First-principles data

r2SCAN+rVV10 gives S2 Tl1 in I4/mcm a K0 of 37 GPa.
r²SCAN predicts that O8 V3 W1 in Cmmm has a K0 of 236 GPa.
r²SCAN predicts that Co3Ir in Amm2 has a K0 of 237 GPa.
r²SCAN gives P2 Ru2 Th1 in P3₂21 a K0 of 183 GPa.
r2SCAN+rVV10 gives Al1 O4 Ta1 in C2/m a K0 of 205 GPa.
r²SCAN gives K1 N4 O4 Ti6 in P2₁/m a K0 of 128 GPa.
r2SCAN+U gives Cu1 F6 Na3 in Ia3̄ a K0 of 51 GPa.
r²SCAN gives Be2 Mg1 O10 Si2 Y2 in P2₁ a K0 of 104 GPa.
r2SCAN+U predicts that Li3 Mg5 O32 Si2 Ti14 in P1 has a K0 of 142 GPa.
r²SCAN predicts that Mo2 S3 in P2₁/m has a K0 of 105 GPa.
r²SCAN predicts that Ga1 Mg15 Te16 in C2/m has a K0 of 31 GPa.
r²SCAN gives Ga2 Ir1 Li4 Pt1 in R3m a K0 of 98 GPa.
r²SCAN gives N27 O9 Zr32 in R3̄m a K0 of 134 GPa.
r2SCAN+U predicts that Co1 Li2 O4 Si1 in Pmn2₁ has a K0 of 101 GPa.
r2SCAN+U gives O24 V1 Zr11 in P1 a K0 of 204 GPa.
r2SCAN+rVV10 gives Cs1 O2 Y1 in R3̄m a K0 of 90 GPa.